Calculated properties

crystal & symmetry & system & method & remark & result \\
\hline
sinoite (Si$_2$N$_2$O) & - & nitrogen–nitrogen defect pair (N$_{O}$–N$_{O}$), charge -1, spin 1/2, about Cs symmetry, nucleus: Si with 1 O at 1.62 Å and 3 N at 1.72 Å, 4.17 Å from the atom with the most spin, mean of 2 alike & hybrid DFT (HSE06) & this charge is never the stable one & N↑ − N↓ in the atom's Voronoi cell 0.003 electrons; integrated s spin density inside the atomic PAW sphere 0.001 electrons; p-projected spin magnetization within the atom's PAW sphere 0.001 electrons; d-orbital spin population in the atom's PAW sphere 0.001 electrons \\
Sr$_5$Ti$_4$O$_{13}$ in the Ruddlesden-Popper structure with 1 substitutional Ca on the Sr sublattice per 2-formula-unit cell & - & fully relaxed, space group P1 & DFT (PBEsol) & not checked against measurements & lowest non-acoustic phonon frequency at the gamma point (44-atom cell, LO-TO splitting omitted) 34 cm⁻¹; maximum zone-center optical frequency ω$_{max}$ for the 44-atom cell excluding LO-TO splitting 816 cm⁻¹ \\
added Au atom in a-Ta$_{50}$C$_{25}$N$_{25}$ & - & relaxed from the largest voids, site-averaged & DFT (r2SCAN) & this method missed its lab check; a learned potential made the glass; other atoms move most in some hops; an estimate, as the glass settled further at some sites; single hops understate the barrier to diffusion & E$_{sol}$ at the saddle point of the easiest hop, referenced to bulk Au 3.76 eV \\
2×1-reconstructed clean Ge(001) & - & reaction AsCl3(g) → AsCl2* + Cl* (dissociative adsorption; the two halves go to the two atoms of one dimer) at whichever two nearby dimer atoms give the lowest path (bare Ge and bare Ge), 2.56 nm² slab cell & transition-state theory on RPBE//r2SCAN+rVV10 & r2SCAN+rVV10 missed its lab check on barriers & log10(rate/s⁻¹) per free site from the gas at 1 Torr, 300 °C -1.5; log10(rate/s⁻¹) per free site from the gas at 1 Torr, 400 °C -1.2; log10(rate/s⁻¹) per free site from the gas at 1 Torr, 500 °C -0.9 \\
conversion of surface-bound Al(CH$_3$)$_3$F and WF$_5$ into surface-bound Al(CH$_3$)$_2$F and W(CH$_3$)F$_5$ on W(110) & - & - & harmonic transition-state theory on RPBE//rev-vdW-DF2 & a bond is so stretched that an adsorbate may be little more than its pieces; a lower path, on which other bonds change too, may exist; the path's real top is probably higher; only an estimate, as no saddle converged; further bonds break past the saddle & log10 k$_b$ (s⁻¹ per site, unit coverages) at 300 °C 7.6 \\
freestanding (010)-oriented ZrO$_2$ thin film 6 cation layers thick, cut from the ferroelectric orthorhombic Pca2_1 phase & - & polar axis [001], H$_2$O-covered surfaces (4 H$_2$O/27 Å² each) & r2SCAN+rVV10 & not checked against measurements & d_1,2 (cation layers numbered from the surface, mean of both surfaces) 2.319 Å; d_2,3 (cation layers numbered from the surface, mean of both surfaces) 2.706 Å; d_3,4 (cation layers numbered from the surface, mean of both surfaces) 2.349 Å \\
rutile SnO2 & P42/mnm & Zn on Sn's site next to interstitial H, charge 0, spin 1/2, about C1 symmetry, nucleus: Sn with 6 O at 2.01 to 2.15 Å, 2.15 Å from the atom with the most spin & r2SCAN on HSE06 geometries & the isotropic part lacks core polarization & isotropic ¹¹⁹Sn hyperfine coupling constant A$_{iso}$ 151 MHz; ¹¹⁹Sn dipolar hyperfine coupling T (A∥ = a$_{iso}$ + 2T) 5.50 MHz \\
excess oxygen atom in a-Mo$_{36}$Si$_{18}$N$_{46}$ & - & one supercell, saddle-point configuration of the least-barrier path connecting periodic images, distances to Si 1.77 Å and to Mo 2.04, 2.14, 2.37, 2.51, 2.61 Å, classical (no ZPE) & PBEsol on rescaled r2SCAN geometries & not checked against measurements; a most stable site has a host atom moved to another place, and a lower one may have been missed; for H in metallic glasses such barriers are mostly above the measured ones; a learned potential made the glass & E$_a$ for diffusion 3.22 eV \\
Zr in place of one Al atom 2.1 Å below the Al/Ni-terminated NiAl(110) surface & - & - & rev-vdW-DF2 & this method missed its lab check on pure metals & substitution energy E$_{sub}$ (Zr on the Al site, elemental solid reference states) 0.73 eV; ΔE$_{seg}$ (this site minus the equivalent site at 4.2 Å depth) -0.27 eV \\
CdTe (F-43m) at a substitutional P doping level of 9.0×10²⁰ cm⁻³ (Te-site dopant fraction x = 6.25%) & - & without spin-orbit coupling, r2SCAN+rVV10 cell size and shape kept as before doping, periodically spaced neutral dopants & HSE06 on r2SCAN geometries & this method missed its lab check & theoretical doping-induced band gap change between the host-like band edges -0.077 eV \\
reaction Al(iPr-amd)I* → Al(iPr-amd)* + I* on Al-terminated Ni2Al3(10-11) & - & iPr-amd: N,N'-diisopropylacetamidinate & harmonic transition-state theory on r2SCAN+rVV10//rev-vdW-DF2 & the same calculation in rev-vdW-DF2 missed its lab check on barriers & log10 of the forward rate coefficient in s⁻¹ at 200 °C 8.9; log10 of the forward rate coefficient in s⁻¹ at 300 °C 10.1; log10 of the forward rate coefficient in s⁻¹ at 400 °C 11.0; log10 k$_b$ (s⁻¹ per site, unit coverages) at 300 °C 10.0 \\
gaseous SnFI2 & - & name: fluorodiiodotin & binary-encounter-Bethe (BEB) theory on G0W0 levels//ωB97X-D3(BJ) & not checked against measurements & 10 eV total electron ionisation (EI) cross-section 0.101 Å²; 12 eV total electron ionisation (EI) cross-section 1.49 Å²; 15 eV total electron ionisation (EI) cross-section 4.25 Å²; 20 eV total electron ionisation (EI) cross-section 8.08 Å²; 30 eV total electron ionisation (EI) cross-section 12.6 Å²; 50 eV total electron ionisation (EI) cross-section 15.3 Å² \\